DFT results

reaction Si2H6* → 2 SiH3* on Ni/Si-terminated NiSi(111) precovered with 1.3 iPr-amd per nm², 1.54 nm² cell, iPr-amd: N,N'-diisopropylacetamidinate
functional: harmonic transition-state theory on r²SCAN+rVV10//rev-vdW-DF2
remark: the same calculation in rev-vdW-DF2 missed its lab check on clean surfaces' barriers; any barrier to entering the layer is left out
log10 of the reactive sticking probability at 300 °C, assuming no blocking by the layer: -4.1

SiH$_4$* dissociation to SiH$_3$* and H* on the Mo(110) surface at a Cp precoverage of 2.3 nm⁻², 1.75 nm² cell
functional: RPBE//rev-vdW-DF2
remark: the clean surface's value is doubtful; the clean surface's cell may differ in width
TS energy shift, covered minus clean surface, gas-referenced: 0.32 eV

reaction iPr-amd* → CH3CH(CH3)NCCH3* + CH3CH(CH3)N* on Al/Cu-terminated θ-CuAl2(101), iPr-amd: N,N'-diisopropylacetamidinate
functional: harmonic transition-state theory on r²SCAN+rVV10//rev-vdW-DF2
remark: the same calculation in rev-vdW-DF2 missed its lab check on barriers
base-10 logarithm of the forward reaction rate constant in s⁻¹ at 200 °C: -2.0
base-10 logarithm of the forward reaction rate constant in s⁻¹ at 300 °C: 0.4
base-10 logarithm of the forward reaction rate constant in s⁻¹ at 400 °C: 2.1
log10 of the reverse reaction rate per site in s⁻¹ at unit coverages and 300 °C: -4.2

H-covered Si(111) (one H on each first-layer Si) after incorporating 3.5 HF units per nm² of surface, recoil ejection of H from the surface, kick along the outward normal to the H atom, which has 1 H-Si bond to the surface and is outermost, 1.15 nm² cell at 0 K, one trajectory after a recoil of 4.511 eV
functional: r²SCAN molecular dynamics
maximum attractive force on the departing H atom: 2.77 eV/Å
H height change z − z$_0$ at the peak restoring force: 1.06 angstrom
polar emission angle as the H comes clear of the surface: 48 degrees
surface-parallel component of the H kinetic energy at escape: 0.29 eV
lattice kinetic energy as the departing H atom clears the slab: 0.07 eV
Δr$_{max}$ of the slab atoms as the ejected H comes clear: 0.22 angstrom

α-Al2O3 (R-3c), F on O's site next to Zn on Al's site, charge -1, spin 1/2, about C1 symmetry, nucleus: O with 4 Al at 1.85 to 2.02 Å, 3.1 Å from the atom with the most spin
functional: DD-PBE0 on HSE06 geometries
remark: this charge is never the stable one
isotropic part of the ¹⁷O hyperfine tensor: -114 MHz
axial component of the ¹⁷O hyperfine tensor, (A∥ − A$_{iso}$)/2: -6.84 MHz
¹⁷O C$_Q$: 2.55 MHz
spin density integrated over the atom's Voronoi cell: 0.074 electrons

NH$_3$ + Cl → NH$_2$ + HCl reaction with all species adsorbed on Al/Ru-terminated RuAl(110)
functional: harmonic transition-state theory on rev-vdW-DF2
remark: this method missed its lab check on barriers
log10 of the forward rate constant in site⁻¹ s⁻¹ at 200 °C and unit coverages: -3.4
log10 of the forward rate constant in site⁻¹ s⁻¹ at 300 °C and unit coverages: -0.6
log10 of the forward rate constant in site⁻¹ s⁻¹ at 400 °C and unit coverages: 1.4
log10 of the reverse reaction rate per site in s⁻¹ at unit coverages and 300 °C: 11.0

OsSi (Pm-3m), free-standing 1.15 nm diameter [100] nanowire, 24 atoms per repeat, as Os12Si12
functional: r2SCAN meta-GGA
fractional coordination loss 1 − ⟨Z⟩/Z$_{bulk}$ of the ideal cut (neighbors within 3.05 Å): 22 %
share of atoms with fewer nearest neighbours than in the bulk (ideal cut): 67 %

H_O in a-SnZnO (Sn:Zn = 2:1)
functional: r2SCAN meta-GGA
remark: a learned potential made the glass; not checked against measurements; the RPA puts such levels lower in energy; some of its traps are shallow in r2SCAN, and may ionise in a larger cell; at some sites another trap is over 1 eV lower
standard deviation of the (+1/-1) charge transition level over sites: 0.31 eV
transition energy E(+1/-1), standard deviation over sites, after any downhill jump in each charge state: 0.35 eV

a 6-layer stack of MoS2 in AbA CaC AbA BcB CaC AbA stacking, sites lettered from the bottom, anions in capitals
functional: r²SCAN+rVV10
remark: not checked against measurements
share of the VBM partial charge density in layer 6 from the bottom: 15 %
E$_C$(K) − E$_{vac}$,top: -4.611 eV
layer-projected weight of the conduction band minimum (CBM) on layer 1 from the bottom: 0.00 %
layer-projected weight of the conduction band minimum (CBM) on layer 2 from the bottom: 100 %
layer-projected weight of the conduction band minimum (CBM) on layer 3 from the bottom: 0.00 %
layer-projected weight of the conduction band minimum (CBM) on layer 4 from the bottom: 0.00 %

Rh (Fm-3m), step along [1-12] on the (110) surface, unreconstructed, one layer high, from the vicinal (7 5 -1) surface with terraces 6.5 Å wide
functional: LDA on rescaled PBEsol geometries
remark: the same calculation in r2SCAN+rVV10 missed its lab check
ledge formation energy per edge repeat unit: 304 meV
ledge energy per unit length: 66.1 meV/Å

SiO$_2$ layer on Si$_{0.5}$Ge$_{0.5}$(001) strained to match silicon in-plane, Si dangling bond (backed by two Si and one Ge, a model of the Pb1 centre) near the interface, 1.0 Å into the Si0.5Ge0.5 from interface 1, total charge 0, reaction: Si• + NH3 → Si-NH2 + H
functional: r2SCAN meta-GGA
remark: one path at one site in one model; the bonds that change differ from those named; the released atom ends up bonded, not free; only H's modes are counted; not checked against measurements
ZPE correction to E$_a$,fwd with ordinary hydrogen (protium): -0.194 eV
change in forward barrier height due to zero-point energy, deuterated: -0.137 eV
zero-point energy correction to the reverse barrier for hydrogen: -0.077 eV
ΔZPE‡_rev (D): -0.054 eV
zero-point energy of the products minus that of the reactants, with hydrogen: -0.118 eV
reaction ZPE change, products minus reactants, with D: -0.083 eV

initially bare TiN(100), then modified (added Cl: 1.4 per nm²), recoil ejection of TiCl from the surface, kick along the outward normal to the group TiCl as a whole, which has 5 Ti-N bonds to the surface and whose Ti lies 2.35 Å below the highest atom, 0.71 nm² cell at 0 K
functional: PBEsol on r²SCAN geometries
remark: not checked against measurements
energy cost of removing a neutral TiCl group with both fragment and surface held rigid: 9.40 eV